Simulation summary

Calculations on the (001) surface of rock-salt RbBr [Fm-3m] (17.0 Å film) with PET-MAD-S 1.6 (machine-learned potential) yield an E_surf of 0.13 J/m².
Calculations on a neutral Al vacancy in wurtzite AlN [P63mc] (36-atom cell, N-rich) with LDA (remark: doubtful: it includes the strain energy of another functional's geometry) yield a ΔEf of 6.22 eV.
Calculations on the L10 iron platinum (110) surface (5.7 Å thick layer) with PBE yield a density of states within about 0.2 eV of the Fermi energy of 0.999 states/eV per atom, a spin polarization near the Fermi level of -49.36 % and a maximum atom-resolved spin moment of 3.120 μB.
Calculations on a neutral Te-site vacancy (site 7 of 7) in GeBi2Sb2Te7 [No. 156] (48 atoms per supercell, pure elements as reference) with LDA (remark: doubtful: it includes the strain energy of another functional's geometry) yield a ΔEf of 1.70 eV.
Calculations on N incorporated on the O sublattice (site 5 of 5) in NbVO5 (niobium vanadium oxide) [No. 9] (10% N-doped) with PBE (remark: doubtful) yield a maximum atom-resolved spin moment of 0.487 μB.
With r2SCAN+D4, we obtain for the (11-20) surface of CuPt-ordered InGaAs2 [R3m] (6.2 Å film) a calculated direct band gap of 0.947 eV. When bulk Ga0.5In0.5As (alloy, F-43m) is measured, the band gap is 0.75 eV.
With LDA, we obtain for a (110) film of Ni-Pt compound NiPt (~12 Å thick ({100} of the parent cubic lattice)) a density of states within about 0.2 eV of the Fermi energy of 1.732 states/eV per atom, a spin polarization near the Fermi level of -47.56 % and a maximum atom-resolved spin moment of 0.776 μB.
With PBEsol, we obtain for a neutral Ti-site vacancy in Ti-Ta-Al compound TiTaAl6 [No. 123] (32 atoms per supercell, pure elements as reference) (remark: doubtful: it includes the strain energy of another functional's geometry) a ΔEf of 2.74 eV.
With optB88-vdW, we obtain for Hg incorporated on the Ti sublattice (site 2 of 2) in Ti4C3 (titanium carbide) [No. 166] (sublattice concentration 1/16) (remark: doubtful) a density of states within about 0.4 eV of the Fermi energy of 0.583 states/eV per atom.
Calculations on the ordered Si0.5Sn0.5 (11-20) surface [No. 194] (7.6 Å thick layer) with PBEsol yield a density of states within about 0.2 eV of the Fermi energy of 0.528 states/eV per atom.
Calculations on a (10-11) film of ordered Mg0.75Cd0.25 (roughly 7 angstroms thick) with revPBE (remark: doubtful: the k-mesh, or the interpolation on it, may be too coarse) yield a density of states within about 0.2 eV of the Fermi energy of 0.398 states/eV per atom.
With PBE, we obtain for TaTiSi2 (tantalum titanium silicide) [No. 65] a density of states within about 0.2 eV of the Fermi energy of 0.509 states/eV per atom.
With PBEsol+D3(BJ), we obtain for a sheet of Bi3SbSe3Te3 [No. 6] (number of layers: 1) a VBM depth below vacuum of 5.29 eV.
With PBE, we obtain for the (0001) facet of Pt-Al compound Pt2Al3 [No. 164] (5.2 Å thick layer) a workfunction of 4.41 eV.
With PBE, we obtain for a neutral P-site vacancy (next to 3 Al and 1 In) in InAl4P3As2 [No. 8] (30 atoms per supercell, pure elements as reference) a ΔEf of 3.66 eV.
Calculations on the (11-20) surface of HfMoN2 [P-6m2] (5.9 Å film) with PBE yield a mean NN distance of 2.094 angstrom, a geometric slab thickness excluding atomic radii of 4.574 angstrom and a minimum nearest-neighbour distance of 2.017 angstrom.
With SevenNet-0 (machine-learned potential), we obtain for W at a substitutional site in niobium (Nb) (sublattice concentration 1/32) a substitutional energy of -0.28 eV.
Calculations on the (110) facet of Ag-Sn compound AgSn2 [No. 139] (11.4 Å thick layer) with PBE yield a workfunction of 4.19 eV.
With PBEsol, we obtain for Pb substituting for In in InAlAs2 [R3m] (under -1.2% of biaxial strain in the (0001) plane ({111} on the underlying cubic axes), 1 in 7) (remark: doubtful: it includes the strain energy of another functional's geometry) a substitutional energy of 1.38 eV.
Calculations on a neutral Lu-on-Ta antisite (site 1 of 2) in YLuTa2O8 [C2] (24-atom cell, from the pure elements) with PBE yield a ΔEf of 3.94 eV.
With PBE, we obtain for ordered Sn0.5Ge0.25Si0.25 [No. 160] a density of states within about 0.4 eV of the Fermi energy of 0.205 states/eV per atom.
Calculations on the (110) surface of zinc-blende GaP [F-43m] (15.4 Å film) with PBEsol yield an E_surf of 0.89 J/m². In the lab, it shows a surface energy of 1.9 J/m² (zinc-blende, (110) face).
With PBEsol+D3, we obtain for the (11-20) surface of wurtzite GaSb [P63mc] (4.3 Å film) a VBM depth below vacuum of 5.01 eV. As measured, GaSb (F-43m) has an ionisation energy of 4.8 eV (photoemission threshold).
Calculations on a sheet of SnSTe [No. 156] (5L) with r2SCAN yield a density of states within about 0.2 eV of the Fermi energy of 0.235 states/eV per atom.